Calculated properties

wurtzite AlN, nearest-neighbor Ge$_{Al}$–Ge$_{Al}$ pair, charge -1, spin 1/2, about Cs symmetry, nucleus: Al with 4 N at 1.85 to 1.89 Å, 5.0 Å from the atom with the most spin by DD-PBE0 on HSE06 geometries (remark: this charge is never the stable one; the isotropic part lacks core polarization) => ²⁷Al isotropic hyperfine coupling constant 13.4 MHz, b(²⁷Al) = (A$_∥$ − A$_{iso}$)/2 0.73 MHz
an extra La atom in silicon-rich hydrogenated amorphous silicon nitride (SiN:H) with 13% H, charge +3, Fermi level at mid-gap, mean over cells' lowest sites by DFT-r2SCAN (remark: not checked against measurements; the glass is a bond-switching model) => dissolution energy relative to bulk La 0.74 eV, solution energy relative to a free La atom -3.19 eV
amorphous SiO2 with 4.1 OH per nm², band of the bend of OH bonded to Si (mixed with the motion of the slab's own bonds; the lower in wavenumber of 2 such; one mode per cell) at the reacting site before the step O-H* + SiPh(OMe)3 → O-SiPh(OMe)2* + MeOH, 1.5 nm² cell by rev-vdW-DF2 (remark: not checked against measurements; one small patch, and a learned potential made the glass; less sure, as it couples to atoms that were held) => IR intensity per cell from the dynamic dipole normal to the surface 20 km/mol
tetragonal SrTiO$_3$ [I4/mcm], point defect Na$_{Sr}$, in the q = -1 charge state by DFT-r2SCAN (remark: such values missed their lab check) => O 1s ΔBE (initial state, defective minus perfect crystal, 6-atom average at 2.7 Å from the defect center) 0.04 eV, O 1s ΔBE (initial state, defective minus perfect crystal, 6-atom average at 2.9 Å from the defect center) 0.04 eV
β-Si$_3$N$_4$(0001) with 6.0 × 10¹⁴ NH$_2$/cm² and 6.0 × 10¹⁴ NH/cm², etch step (*N)2(*NH)Si(CH3) + H2O(g) → (*N)2(*NH)Si(OH) + CH4(g) (H2O replacing CH3), supercell cross-section 1.50 nm² by HSE06-D3(BJ)//r²SCAN+rVV10 with a ωB97M-V cluster correction (remark: not checked against measurements) => E$_{ads}$ = E(surface + reactant) − E(surface) − E(reactant) -0.49 eV, ΔE (separated reactants → separated products) -1.54 eV, ΔE (separated reactants → adsorbed products) -1.69 eV, energy required to desorb the volatile reaction product 0.15 eV
gaseous CrO2Et2, name: diethyldioxochromium by PBE0-D3(BJ)//ωB97X-D3(BJ) (remark: not checked against measurements; the double hybrid and the other functionals disagree) => IP_vert 9.94 eV
Ta(CH$_3$OH)(CH$_3$O)$_2$N* dissociation into Ta(CH$_3$O)$_2$N* + CH$_3$OH* on the nitrogen-terminated (10-11) surface of ε-TaN by RPBE//rev-vdW-DF2 (remark: this method puts whole depositions too far uphill) => ΔE$_{rxn}$ (species adsorbed separately) -0.74 eV
amorphous In-Ga-Zn oxide (In:Ga:Zn = 1:3:2), In atom (neighbours O at 2.09, 2.09, 2.14, 2.18 and 2.21 Å; nearest metal Ga at 3.25 Å; 2.48 Å from the defect) at interstitial H (charge +1; as a hydroxyl; nearest metals Zn at 2.4 Å, In at 2.5 Å, Zn at 2.6 Å, Ga at 2.8 Å and Zn at 3.5 Å) by LAK on r²SCAN geometries (remark: such values missed their lab check, which had only other elements; a learned potential made the glass) => ¹¹⁵In quadrupolar coupling constant C_Q 224 MHz, quadrupolar asymmetry 0.08